Computed values

Formula, Symmetry, Functional, Result
BaAg2SnAs, I4mm, r²SCAN+rVV10, mean Bader effective charge Q_B of Ba 1.30 e; mean Bader effective charge Q_B of Ag -0.19 e; mean Bader effective charge Q_B of Sn -0.07 e; mean Bader effective charge Q_B of As -0.84 e
RhGeF6, P-1, DFT-r2SCAN, mean Bader effective charge Q_B of Rh 1.38 e; mean Bader effective charge Q_B of Ge 2.80 e; mean Bader effective charge Q_B of F -0.70 e
Ag2ZnGeSe4, I-4, DFT-r2SCAN, mean Bader effective charge Q_B of Ag 0.35 e; mean Bader effective charge Q_B of Zn 0.82 e; mean Bader effective charge Q_B of Ge 1.04 e; mean Bader effective charge Q_B of Se -0.64 e
CrPt₂Ta, P4/mmm, DFT-r2SCAN, mean Bader effective charge Q_B of Ta 1.40 e; mean Bader effective charge Q_B of Cr 0.78 e; mean Bader effective charge Q_B of Pt -1.09 e
B20 CoGe, P213, DFT-r2SCAN, mean Bader effective charge Q_B of Co -0.10 e; mean Bader effective charge Q_B of Ge 0.10 e
BaCaAu4, P6/mmm, DFT-r2SCAN, mean Bader effective charge Q_B of Ba 1.39 e; mean Bader effective charge Q_B of Ca 1.46 e; mean Bader effective charge Q_B of Au -0.71 e
Pt₃Yb₅, P6₃/mcm, DFT-r2SCAN, mean Bader effective charge Q_B of Yb 1.24 e; mean Bader effective charge Q_B of Pt -2.07 e
Sc₃ZnZr₂, P4/mmm, DFT-r2SCAN, mean Bader effective charge Q_B of Sc 1.17 e; mean Bader effective charge Q_B of Zr -1.01 e; mean Bader effective charge Q_B of Zn -1.49 e
AgBr₆InZr, P3̄1c, r²SCAN+rVV10, mean Bader effective charge Q_B of Ag 0.55 e; mean Bader effective charge Q_B of In 0.79 e; mean Bader effective charge Q_B of Zr 2.26 e; mean Bader effective charge Q_B of Br -0.60 e
As₄La₃Rh₄, Immm, DFT-r2SCAN, mean Bader effective charge Q_B of La 1.59 e; mean Bader effective charge Q_B of Rh -0.59 e; mean Bader effective charge Q_B of As -0.60 e
CoFe₁₄V, Cmmm, DFT-r2SCAN, mean Bader effective charge Q_B of V 0.84 e; mean Bader effective charge Q_B of Fe -0.04 e; mean Bader effective charge Q_B of Co -0.32 e
Ni₃P₄PdY₂, P4̄m2, DFT-r2SCAN, mean Bader effective charge Q_B of Y 1.79 e; mean Bader effective charge Q_B of Ni -0.10 e; mean Bader effective charge Q_B of Pd -0.41 e; mean Bader effective charge Q_B of P -0.72 e